First-principles data

When boron antimonide (space group #221) is calculated with PBEsol, the electronic DOS in a window of about ±0.2 eV centered on the Fermi energy is 0.484 states/eV per atom and the average band velocity magnitude at E_F is 13.63 10⁵ m/s.
We ran PBE on LaYCo₄P₄ (space group #12) (under biaxial strain of +2% in the (001) plane) and found that its electronic DOS in a window of about ±0.2 eV centered on the Fermi energy is 0.471 states/eV per atom, its spin polarization near the Fermi level is 7.04 %, its highest spin moment of any atom is 0.777 μ_B, its energy difference ΔE with respect to the unstrained lattice is 9.085 meV atom⁻¹ and its mean in-plane stress (negative in compression) is 4.846 GPa.
We ran rSCAN on Co3Pt2Ni3 (space group P-4m2) (+1.6% biaxial strain in the (001) plane, other dimensions held) and found that its electronic DOS in a window of about ±0.2 eV centered on the Fermi energy is 0.758 states/eV per atom, its spin polarization near the Fermi level is -60.51 %, its highest spin moment of any atom is 2.129 μ_B, its energy difference ΔE with respect to the unstrained lattice is 8.167 meV atom⁻¹ and its mean in-plane stress (negative in compression) is 6.961 GPa.
We ran PBEsol on K2AgCoF6 (space group Fm-3m) (+1% biaxial strain in the (001) plane, other dimensions held) (remark: doubtful: the cells may differ in a second way, such as a distortion that only some of them made, so their differences needn't come from the stated change) and found that its electronic DOS in a window of about ±0.2 eV centered on the Fermi energy is 0.931 states/eV per atom, its spin polarization near the Fermi level is -70.09 % and its highest spin moment of any atom is 2.738 μ_B.
We ran PBEsol on CoAgSi₂ (space group #26) (-3% (100) biaxial strain, out-of-plane dimension fixed) and found that its electronic DOS in a window of about ±0.2 eV centered on the Fermi energy is 0.333 states/eV per atom, its energy difference ΔE with respect to the unstrained lattice is 27.82 meV atom⁻¹ and its mean in-plane stress (negative in compression) is -11.37 GPa.
When zirconium nitride (space group #194) is calculated with LDA, the electronic DOS in a window of about ±0.2 eV centered on the Fermi energy is 0.377 states/eV per atom.
We ran PBE on MnRuPt3Ni3 (space group P4mm) (+1% biaxial strain in the (001) plane) and found that its electronic DOS in a window of about ±0.2 eV centered on the Fermi energy is 1.238 states/eV per atom, its spin polarization near the Fermi level is -12.51 %, its highest spin moment of any atom is 3.615 μ_B, its energy difference ΔE with respect to the unstrained lattice is 2.063 meV atom⁻¹ and its mean in-plane stress (negative in compression) is 2.458 GPa.
When AuCu3-type ScPd₃ is calculated with optB88-vdW, the electronic DOS in a window of about ±0.2 eV centered on the Fermi energy is 0.711 states/eV per atom, the average band velocity magnitude at E_F is 3.561 10⁵ m/s, the G_Hill is 62.79 GPa, the Young's modulus E in the Hill approximation is 165.8 GPa, the elastic modulus C11 is 207.3 GPa and the elastic modulus C12 is 127.1 GPa.
When PbGeSe₃ (space group #156) is calculated with PBE, the electronic DOS in a window of about ±0.2 eV centered on the Fermi energy is 0.425 states/eV per atom.
When KAlRu₂O₆ (space group #44) is calculated with PBEsol (remark: doubtful: the average over energy may be far from the value at the Fermi level itself, and can even change the other way), the electronic DOS in a window of about ±0.2 eV centered on the Fermi energy is 0.648 states/eV per atom.
When ReSTe (space group #160) is calculated with LDA, the electronic DOS in a window of about ±0.2 eV centered on the Fermi energy is 0.774 states/eV per atom and the average band velocity magnitude at E_F is 3.059 10⁵ m/s.
When CuZnSn₂O₆ (space group #146) is calculated with PBEsol+D3(BJ), the electronic DOS in a window of about ±0.2 eV centered on the Fermi energy is 0.443 states/eV per atom, the spin polarization near the Fermi level is -99.49 % and the highest spin moment of any atom is 0.614 μ_B.